With AMSET without the carriers' screening of phonons (r2SCAN's bands fitted to HSE06's, with spin-orbit coupling), we obtain for TlCuZrSe3 [Cmcm] (temperature: 600, bands: hse06, carriers: electrons, doping: 19) a Seebeck coefficient calculated with AMSET at 600 K and an electron concentration of 10¹⁹ cm⁻³ of -478 μV/K, a (S²σ)_max (n-type, T = 600 K, AMSET) of 13.6 μW/(cm K²), a maximum n-type power factor along the best axis at 600 K (AMSET) of 39.6 μW/(cm K²), a best-to-worst-axis S²σ ratio at 600 K from AMSET, at the electron concentration that maximizes the best-axis S²σ of 61.0 and a zT_max (n-type, 600 K, assumed κ_lat) of 0.57.
With AMSET without the carriers' screening of phonons (r2SCAN's bands fitted to HSE06's, with spin-orbit coupling), we obtain for KTlIn2TeSe3 [C2] (temperature: 600, bands: hse06, carriers: electrons, doping: 19) a Seebeck coefficient calculated with AMSET at 600 K and an electron concentration of 10¹⁹ cm⁻³ of -378 μV/K, a (S²σ)_max (n-type, T = 600 K, AMSET) of 10.3 μW/(cm K²), a maximum n-type power factor along the best axis at 600 K (AMSET) of 16.8 μW/(cm K²), a best-to-worst-axis S²σ ratio at 600 K from AMSET, at the electron concentration that maximizes the best-axis S²σ of 2.4 and a zT_max (n-type, 600 K, assumed κ_lat) of 0.41.
Calculations on BaCu2GeTe4 [P3_121] (temperature: 600, bands: hse06, carriers: electrons, doping: 19) with AMSET without the carriers' screening of phonons (r2SCAN's bands fitted to HSE06's, with spin-orbit coupling) yield a Seebeck coefficient calculated with AMSET at 600 K and an electron concentration of 10¹⁹ cm⁻³ of -369 μV/K, a (S²σ)_max (n-type, T = 600 K, AMSET) of 11.8 μW/(cm K²), a maximum n-type power factor along the best axis at 600 K (AMSET) of 14.4 μW/(cm K²), a best-to-worst-axis S²σ ratio at 600 K from AMSET, at the electron concentration that maximizes the best-axis S²σ of 2.2 and a zT_max (n-type, 600 K, assumed κ_lat) of 0.56.
Calculations on Na2AuBi [Cmcm] (temperature: 600, bands: hse06, carriers: electrons, doping: 19) with AMSET without the carriers' screening of phonons (r2SCAN's bands fitted to HSE06's, with spin-orbit coupling) yield a Seebeck coefficient calculated with AMSET at 600 K and an electron concentration of 10¹⁹ cm⁻³ of -300 μV/K.